First-principles data

* orthorhombic Hf0.5Zr0.5O2 between TiN(111) electrodes with 5.6 more O per nm², O atom (bonded to 1 Hf at 2.03 Å and 3 Ti at 2.12 to 2.15 Å; 3.1 Å from the defect's centre; 1.2 Å outside the electrode's outer plane that the polarization points towards) at Al on Hf's site (3.1 Å into the orthorhombic Hf0.5Zr0.5O2 from the electrode's outer plane that the polarization points towards) in a stack: LAK ΔSCF on r2SCAN geometries (remark: atoms' shifts narrowly missed their lab check; one small model of the interface; the oxide has a head-to-head domain wall; the oxide's binding energies are probably too high) O 1s CEBE (zero at EF, scale calibrated to one measured line) 531.45 eV